DFT results

[HSE06] TaAlSi (Fdd2): Debye characteristic temperature from elastic data = 468.3 K